{"compound": "Cu2 S3 Se1 Si1 Zn1", "space_group": "Cm, No. 8", "system": "Co substitutional on Cu, substitution level 1/8", "method": "PBEsol", "net spin moment of the cell [μB]": 2, "largest spin moment on one atom [μB]": 1.534}
{"compound": "P3 Rb2", "space_group": "Fmmm, No. 69", "system": "neutral missing P atom (site 2 of 2), 30-atom supercell", "method": "PBEsol", "net spin moment of the cell [μB]": 1, "largest spin moment on one atom [μB]": 0.181}
{"compound": "Br6 La1 Rb1 Tl2", "space_group": "R3, No. 146", "system": "Se substitutional on Br (2-fold site), x_Se = 16.7%", "method": "r2SCAN+rVV10", "net spin moment of the cell [μB]": 1, "largest spin moment on one atom [μB]": 0.384}
{"compound": "BN", "space_group": "F-43m", "system": "Co substituting for B, 1 in 27", "method": "r2SCAN", "net spin moment of the cell [μB]": 2, "largest spin moment on one atom [μB]": 1.489}
{"compound": "La2 O4 Sr1", "space_group": "Cmcm, No. 63", "system": "Ba substitutional on La, x_Ba = 12.5%", "method": "PBEsol", "net spin moment of the cell [μB]": 1.002, "largest spin moment on one atom [μB]": 0.121}
{"compound": "Al3 As7 Ga3 In1", "space_group": "R3m, No. 160", "system": "neutral As on the Al site (site 3 of 3), 42-atom supercell", "method": "r2SCAN+D3(BJ)", "net spin moment of the cell [μB]": 0.000, "largest spin moment on one atom [μB]": 0.000}
{"compound": "WMo2Se4Te2", "system": "Bi substituting for Se (site 2 of 4) in a sheet, 1 in 12", "method": "revTPSS", "net spin moment of the cell [μB]": 1, "largest spin moment on one atom [μB]": 0.230}
{"compound": "Al7 As5 P2", "space_group": "Imm2, No. 44", "system": "neutral missing As atom (site 3 of 3), 28-atom supercell", "method": "r2SCAN", "net spin moment of the cell [μB]": 1, "largest spin moment on one atom [μB]": 0.102}
{"compound": "L10 NiFe", "space_group": "P4/mmm", "system": "In substituting for Ni, 1 in 16", "method": "PBEsol", "remark": "doubtful", "net spin moment of the cell [μB]": 49.74}
{"compound": "ordered Ga₀.₂₅Al₀.₇₅As", "space_group": "R3m, No. 160", "system": "neutral missing As atom (site 6 of 8), 48-atom supercell", "method": "LDA", "remark": "doubtful: the moment doesn't fit the electron count, so bands are partly filled on this k-mesh", "net spin moment of the cell [μB]": 0.694, "largest spin moment on one atom [μB]": 0.058}
{"compound": "In4P2AsSb", "space_group": "P3m1", "system": "neutral In vacancy (next to 3 P and 1 Sb), 32-atom cell", "method": "HSE06", "remark": "doubtful", "net spin moment of the cell [μB]": 0.500, "largest spin moment on one atom [μB]": 0.222}
{"compound": "Mg3Cd3Se5Te", "space_group": "P3m1", "system": "As substituting for Se (site 5 of 5), 1 in 20", "method": "MS0", "remark": "doubtful", "net spin moment of the cell [μB]": 0.926}
{"compound": "Al4 Cd1 P4 Se1", "space_group": "R3m, No. 160", "system": "Sb substitutional on Se, substitution level 1/4", "method": "r2SCAN", "remark": "doubtful: the moment doesn't fit the electron count, so bands are partly filled on this k-mesh", "net spin moment of the cell [μB]": 0.778, "largest spin moment on one atom [μB]": 0.223}
{"compound": "H1 O2 Rb1 S1", "space_group": "C2/m, No. 12", "system": "Ra substitutional on Rb (5-fold site), substitution level 1/8", "method": "TASK", "net spin moment of the cell [μB]": 1.003, "largest spin moment on one atom [μB]": 0.353}
{"compound": "ordered RbCuS₀.₅Te₀.₅", "space_group": "Amm2, No. 38", "system": "As substitutional on S, substitution level 1/6", "method": "LDA", "net spin moment of the cell [μB]": 1, "largest spin moment on one atom [μB]": 0.603}
{"compound": "Ga1 In1 Se3 Te1 Zn1", "space_group": "P1, No. 1", "system": "neutral Ga on the Te site, 35-atom supercell", "method": "LDA", "remark": "doubtful: the moment doesn't fit the electron count, so bands are partly filled on this k-mesh", "net spin moment of the cell [μB]": 0.894, "largest spin moment on one atom [μB]": 0.267}
{"compound": "Ba2 Na2 O2 S4 U1", "space_group": "P-1, No. 2", "system": "Cl substitutional on O, substitution level 1/6", "method": "vdW-DF2", "net spin moment of the cell [μB]": 0.997, "largest spin moment on one atom [μB]": 1.116}
{"compound": "beta-manganese tetraborate", "system": "Sn substitutional on B (site 1 of 2), substitution level 1/16", "method": "r2SCAN", "remark": "doubtful", "net spin moment of the cell [μB]": 19}
{"compound": "chalcopyrite silver aluminum selenide", "system": "Rh substitutional on Al, substitution level 1/8", "method": "r2SCAN+D3(BJ)-ATM", "net spin moment of the cell [μB]": 2, "largest spin moment on one atom [μB]": 1.169}
{"compound": "Hg5ZnTe6", "space_group": "P3m1", "system": "neutral Hg vacancy (site 5 of 5), 48-atom cell", "method": "TM", "remark": "doubtful: the moment doesn't fit the electron count, so bands are partly filled on this k-mesh", "net spin moment of the cell [μB]": 1.121, "largest spin moment on one atom [μB]": 0.067}
{"compound": "chromium pentafluoride (CrF₅)", "space_group": "C2/c, No. 15", "system": "Cl substitutional on F (site 2 of 3), substitution level 1/30", "method": "r2SCAN+rVV10", "net spin moment of the cell [μB]": 6, "largest spin moment on one atom [μB]": 1.077}
{"compound": "Ruddlesden-Popper Sr2TiO4", "space_group": "I4/mmm", "system": "Na substituting for Ti, 1 in 5", "method": "r2SCAN", "net spin moment of the cell [μB]": 3, "largest spin moment on one atom [μB]": 0.732}
{"compound": "LiAgGa2S4", "space_group": "I-42m", "system": "Ge substituting for Ga, 1 in 8", "method": "PBEsol", "remark": "doubtful", "net spin moment of the cell [μB]": 0.110, "largest spin moment on one atom [μB]": 0.021}
{"compound": "Cu1 I2 O6", "space_group": "P2₁, No. 4", "system": "Mn substitutional on Cu, substitution level 1/4", "method": "r2SCAN+rVV10", "net spin moment of the cell [μB]": 7.969, "largest spin moment on one atom [μB]": 4.281}
{"compound": "indium nitride (InN)", "system": "Mn substitutional on In, x_Mn = 6.25%", "method": "r2SCAN+rVV10", "net spin moment of the cell [μB]": 3.926, "largest spin moment on one atom [μB]": 3.371}
{"compound": "kesterite-type CZTS", "system": "C substitutional on S, substitution level 1/16", "method": "r2SCAN+rVV10", "remark": "doubtful", "net spin moment of the cell [μB]": 0.178, "largest spin moment on one atom [μB]": 0.065}
{"compound": "La1 O5 Si1 Y1", "space_group": "Pc, No. 7", "system": "Sb substitutional on Si (site 1 of 2), substitution level 1/4", "method": "MGGAC", "net spin moment of the cell [μB]": 1.008, "largest spin moment on one atom [μB]": 0.222}
{"compound": "Cu1 F5 Hg1", "space_group": "P-1, No. 2", "system": "In substitutional on Hg, substitution level 1/4", "method": "HSE06", "net spin moment of the cell [μB]": 1, "largest spin moment on one atom [μB]": 1.212}
{"compound": "SrAl2O4", "space_group": "P63", "system": "F substituting for O (site 2 of 4), 1 in 24", "method": "r2SCAN", "remark": "doubtful", "net spin moment of the cell [μB]": 0.249, "largest spin moment on one atom [μB]": 0.004}
{"compound": "Ba1 Bi2 F12", "space_group": "P-1, No. 2", "system": "O substitutional on F (site 4 of 6), substitution level 1/24", "method": "rVV10", "net spin moment of the cell [μB]": 1, "largest spin moment on one atom [μB]": 0.892}
{"compound": "zinc cyanamide (ZnCN₂)", "space_group": "C2, No. 5", "system": "Se substitutional on N, substitution level 1/16", "method": "r2SCAN", "net spin moment of the cell [μB]": 1, "largest spin moment on one atom [μB]": 0.167}
{"compound": "Al1 Br1 S1", "space_group": "C2/m, No. 12", "system": "Ge substitutional on Al, substitution level 1/12", "method": "SCAN+rVV10", "net spin moment of the cell [μB]": 1, "largest spin moment on one atom [μB]": 0.214}